First-principles data

Formula  Space group  Functional  Remark  Bulk modulus [GPa]  lab value
Ba2Mg2Sb2O  P63/mmc  PBEsol  -  44  -
Ti2Pt  I4/mmm  PET-OMAD-S (machine-learned potential)  -  157  -
Zr2Pt2GaSb  I-42d  PET-OMat-S (machine-learned potential)  -  136  -
Bi2S3  R-3c  PBEsol  -  55  Bi2S3 (Pnma): bulk modulus = 36.6 GPa
Hg3Se2Te  Pmm2  Stillinger-Weber (force field)  -  48  -
TaMoSiC3  P3m1  PBEsol  -  224  -
KAuF6  R-3  vdW-DF-C09  -  28  -
CuTi2Sb2P  Cm  PET-OMAD-S (machine-learned potential)  doubtful: it relaxed to a cell whose proportions differ from the given one's by over 8%  100  -
LaCu2Pt3  Cmmm  PBEsol  -  166  -
K2NiCl4  P4/mmm  r2SCAN  -  16  -
MgYPt2  Fm-3m  PET-MAD-S 1.6 (machine-learned potential)  -  99  -
Al2Se2Te  Immm  PBEsol  -  51  -
TaAs2  P4/nmm  PET-OMAD-S (machine-learned potential)  -  145  -
Fe3CuNi2Ge2  Fmmm  PET-OMat-S (machine-learned potential)  -  140  -
Ti2Pd2NiCuZn2  P-4m2  PBEsol  -  167  -
La2Co5NiCu4  Cmmm  PET-OMat-S (machine-learned potential)  -  115  -
ScAl2Si2  P-3m1  PBEsol  -  86  -
ordered YCuGe0.5Sn0.5  P3m1  PBEsol  -  93  -
IrRu7  Fm-3m  PET-MAD-S 1.6 (machine-learned potential)  -  261  -
W2NbSi6  Fmmm  PET-OMAD-S (machine-learned potential)  -  196  -
MgCd2STe2  P3m1  N12  -  42  -
AgLuZn  P-62m  SevenNet-l3i5 (machine-learned potential)  doubtful: it relaxed to a cell whose proportions differ from the given one's by over 8%  77  -
Sc2TiGeN  P4/mmm  PBEsol  -  137  -
NiAgIn  F-43m  HSE06  -  87  -
LiYAuAl  F-43m  vdW-DF  -  79  -
SrMg2Hf2O7  I4/mmm  PBEsol  -  158  -
W2Re  Cmmm  PBEsol  -  345  -
ordered ZrNbSn0.75Ge0.25  Amm2  PET-OMat-S (machine-learned potential)  -  127  -
CaMgLi  I4mm  PET-OMat-S (machine-learned potential)  -  20  -
Mo6IrAl  P4/mmm  PBEsol  -  266  -
ordered Cs0.5K0.5MgSb0.25As0.75  I4mm  PBEsol  -  22  -
inverse perovskite Sc3InN  -  PET-OMAD-S (machine-learned potential)  -  108  -